compound & space group & system & theory & remark & result & measured \\
\hline
Fr2TaOCl5 & I4mm, No. 107 & point defect Te_Cl (site 2 of 2), 1 of 20 replaced & hybrid DFT (HSE06) & - & calculated maximum gap around the Fermi energy 1.745 eV; calculated energy gap between occupied and unoccupied states 1.745 eV; net magnetic moment of the simulation cell (spin only) 1 μB; largest local spin magnetic moment μ_spin 0.535 μB & - \\
NaNb3O8 & Ibam, No. 72 & point defect Ti_Nb (8-fold site), 1 of 6 replaced & hybrid DFT (HSE06) & - & calculated maximum gap around the Fermi energy 3.096 eV; calculated energy gap between occupied and unoccupied states 0.000 eV; net magnetic moment of the simulation cell (spin only) 1 μB; largest local spin magnetic moment μ_spin 0.108 μB & - \\
Pb6STe5 & P-1, No. 2 & point defect S_Te^× (site 3 of 3), 24-atom supercell & AM05 & - & calculated maximum gap around the Fermi energy 0.726 eV; calculated energy gap between occupied and unoccupied states 0.726 eV & - \\
K2PtAs2 & C2/c, No. 15 & point defect v_Pt^×, 30-atom supercell & hybrid DFT (HSE06) & - & calculated maximum gap around the Fermi energy 1.493 eV; calculated energy gap between occupied and unoccupied states 1.493 eV & - \\
GeSi11 & R3, No. 146 & - & DD-RSH-CAM & - & calculated maximum gap around the Fermi energy 0.883 eV; calculated energy gap between occupied and unoccupied states 0.883 eV & - \\
Ba2Ta2O7 & Cmcm, No. 63 & point defect K_Ba (12-fold site), 1 of 8 replaced & DFT (PBEsol) & doubtful: the moment doesn't fit the electron count, so bands are partly filled on this k-mesh & calculated maximum gap around the Fermi energy 2.902 eV; calculated energy gap between occupied and unoccupied states 0.000 eV & - \\
In2S3 & Fddd, No. 70 & point defect v_In^× (site 2 of 2), 40-atom supercell & hybrid DFT (HSE06) & - & calculated maximum gap around the Fermi energy 1.706 eV; calculated energy gap between occupied and unoccupied states 0.000 eV & undoped In2S3 (I41/amd): band gap = 2.1 eV \\
Ga4BP5 & I-4m2, No. 119 & point defect Sb_P (site 2 of 3), 1 of 25 replaced & DFT (r2SCAN) & - & calculated maximum gap around the Fermi energy 0.837 eV; calculated energy gap between occupied and unoccupied states 0.837 eV & - \\
CsSnFBr2 & P-1 & neutral Cs vacancy, 30-atom cell & r2SCAN+rVV10 & - & calculated maximum gap around the Fermi energy 2.121 eV; calculated energy gap between occupied and unoccupied states 0.650 eV & - \\
Zn2WO4 & C2/c, No. 15 & - & DD-r2SCANH & - & calculated maximum gap around the Fermi energy 2.166 eV; calculated energy gap between occupied and unoccupied states 2.166 eV & - \\
Li5HF4 & R-3m, No. 166 & point defect Zn_Li (site 2 of 3), 1 of 20 replaced & r2SCAN+D3(BJ)-ATM & - & calculated maximum gap around the Fermi energy 2.868 eV; calculated energy gap between occupied and unoccupied states 0.755 eV & - \\
HgAl2S4 & I-4 & - & DD-r2SCANH & - & calculated maximum gap around the Fermi energy 3.686 eV; calculated energy gap between occupied and unoccupied states 3.686 eV & - \\
half-Heusler TiPtGe & - & point defect Pd_Ge, 1 of 8 replaced & DFT (r2SCAN) & - & calculated maximum gap around the Fermi energy 0.431 eV; calculated energy gap between occupied and unoccupied states 0.000 eV & - \\
Ga5Al3P6As2 & Cm & Pb substituting for Al (next to 3 As and 1 P), 1 in 6 & hybrid DFT (HSE06) & - & calculated maximum gap around the Fermi energy 1.085 eV; calculated energy gap between occupied and unoccupied states 0.000 eV & - \\
CuBSSe & Cc, No. 9 & - & DD-PBE0 & - & calculated maximum gap around the Fermi energy 2.185 eV; calculated energy gap between occupied and unoccupied states 2.185 eV & - \\
BeSe & P-3m1 & As substituting for Se, 1 in 18 & HSE06+D3(BJ) & - & calculated maximum gap around the Fermi energy 3.284 eV; calculated energy gap between occupied and unoccupied states 0.000 eV & undoped BeSe (adamantine, F-43m): band gap = 4.3 eV (300 K) \\